Computed values

IrPdGe in P4/nmm, No. 129, (100)-oriented surface, 9.6-Å-thick slab by PBEsol => density of states N(E) averaged over approximately EF ± 0.2 eV 0.624 states/eV per atom
Na2Li2SrP2 in R-3m, neutral Na-on-Li antisite, 49-atom cell by DD-r²SCANH => calculated largest energy gap near the Fermi level 2.277 eV, calculated ε(lowest unoccupied) − ε(highest occupied) 2.277 eV